Computed values

1. bare Ge(100), with buckled dimers (p(2×2)), C atom (bonded to 3 H and Si; one of 6 alike) of intact adsorbed SiMe3(NHSiMe3), coverage 0.78 per nm²: PBEsol ΔSCF on r²SCAN+rVV10 geometries (remark: its lab check passed, but had no case like this) core-level C 1s binding energy (from the vacuum level of the adsorbate-free surface, calibrated to one measured line) 289.43 eV
2. hydroxylated monoclinic HfO2(-111), with 2.3 terminal OH and 2.3 bridging OH per nm², C atom (in C12H30N4W; bonded to 3 H and N; C-N 1.48 Å) of reacted W(NtBu)2(NMe2)2 (turned into C12H31N4OW (with OH from the slab, on Hf and O)), coverage 0.57 per nm²: PBEsol ΔSCF on r²SCAN+rVV10 geometries (remark: its lab check passed, but had no case like this; other products may be lower) core-level C 1s binding energy (from the vacuum level of the adsorbate-free surface, calibrated to one measured line) 289.56 eV
3. fully NH-covered TiN(111), with NH on the N sites that continue the bulk lattice, C atom (in C6H18N3Ti; bonded to 2 H, N and C; one of 2 alike) of the adsorbed product of the step N-Ti(NEtMe)3* + NH3 → N-Ti(NH2)(NEtMe)2* + HNEtMe (earlier: Ti(NEtMe)4 binds at N-H and loses NEtMe as HNEtMe), adsorbed at an areal density of 1.08/nm²: PBEsol ΔSCF on r²SCAN+rVV10 geometries (remark: its lab check passed, but had no case like this; an idealized termination; the product may have lower forms; the hole is probably overscreened in this small cell) core-level C 1s binding energy (from the Fermi level, calibrated to one measured line) 286.12 eV
4. amorphous SiO2 (OSiMe3: 2.1 nm⁻², OH: 2.1 nm⁻²), surface C atom (bonded to 3 H, and to C of the adsorbate; 1.7 Å above the adsorbate-free surface's top heavy atom) beside reacted butanal (turned into C5H11O (with CH3 from the slab, on Si)), adsorbed at an areal density of 0.69/nm²: PBEsol ΔSCF on r²SCAN+rVV10 geometries (remark: its lab check passed, but had no case like this; one small patch, and a learned potential made the glass; the surface is metastable, as it has a lower form; other products may be lower) core-level C 1s binding energy (from the vacuum level of the adsorbate-free surface, calibrated to one measured line) 289.60 eV